Calculations on AlBa3N3 [P21/c] with r2SCAN meta-GGA yield a mass density of 5.80 g/cm3, a formation energy ΔE_cp relative to the most competing phases of 57 meV per atom and a cohesive energy of the solid of 4.33 eV atom⁻¹.
With r2SCAN+rVV10, we obtain for GaGeAs [P3m1] a mass density of 5.32 g/cm3, a formation energy ΔE_cp relative to the most competing phases of 19 meV per atom and a cohesive energy of the solid of 3.66 eV atom⁻¹.
Calculations on Mn5Fe2H12 [R3] with r2SCAN meta-GGA yield a mass density of 4.47 g/cm3, a formation energy ΔE_cp relative to the most competing phases of 69 meV per atom, a cohesive energy of the solid of 2.85 eV atom⁻¹ and an electronic DOS g(E_F) of 0.12 per eV per atom.
Calculations on CuLiSb [P-6m2] with r2SCAN meta-GGA yield a mass density of 5.92 g/cm3, a formation energy ΔE_cp relative to the most competing phases of 19 meV per atom and an electronic DOS g(E_F) of 0.17 per eV per atom.
Calculations on Cu4SrBaO4 [I-4m2] with r2SCAN+U yield a mass density of 5.80 g/cm3 and a formation energy ΔE_cp relative to the most competing phases of 9 meV per atom.
With r2SCAN+rVV10, we obtain for Bi4Li10Te3 [P4/mmm] a mass density of 5.35 g/cm3, a formation energy ΔE_cp relative to the most competing phases of 41 meV per atom, a cohesive energy of the solid of 2.77 eV atom⁻¹ and an electronic DOS g(E_F) of 0.17 per eV per atom.
With r2SCAN meta-GGA, we obtain for Al5RhNiMg [P31m] a mass density of 4.45 g/cm3, a formation energy ΔE_cp relative to the most competing phases of 51 meV per atom, a cohesive energy of the solid of 4.23 eV atom⁻¹ and an electronic DOS g(E_F) of 0.19 per eV per atom.
With r2SCAN meta-GGA, we obtain for Y4Sn2Se5 [Immm] a mass density of 5.50 g/cm3, a formation energy ΔE_cp relative to the most competing phases of 73 meV per atom, a cohesive energy of the solid of 4.95 eV atom⁻¹ and an electronic DOS g(E_F) of 0.23 per eV per atom.
Calculations on CdNbTi2B4 [P-6m2] with r2SCAN meta-GGA yield a mass density of 6.22 g/cm3, a cohesive energy of the solid of 5.94 eV atom⁻¹ and an electronic DOS g(E_F) of 0.365 per eV per atom.
With r2SCAN meta-GGA, we obtain for NbCaN2 [R-3m] a mass density of 5.53 g/cm3, a formation energy ΔE_cp relative to the most competing phases of 18 meV per atom, a cohesive energy of the solid of 5.89 eV atom⁻¹ and an electronic DOS g(E_F) of 0.41 per eV per atom.
Calculations on Hg3Te2I2 [C2] with r2SCAN+rVV10 yield a mass density of 7.12 g/cm3, a formation energy ΔE_cp relative to the most competing phases of 40 meV per atom and a cohesive energy of the solid of 1.67 eV atom⁻¹. As measured, Hg3Te2I2 (monoclinic, C2/c) has a density of 7.508 g/cm³ (calculated from X-ray cell).
With r2SCAN meta-GGA, we obtain for MoO3 [P63/m] a mass density of 3.88 g/cm3, a formation energy ΔE_cp relative to the most competing phases of 45 meV per atom and a cohesive energy of the solid of 5.56 eV atom⁻¹. In the lab, MoO3 (rhombic, Pnma) shows a density of 4.7 g/cm³ and a cohesive energy of 5.5367 eV per atom (0 K).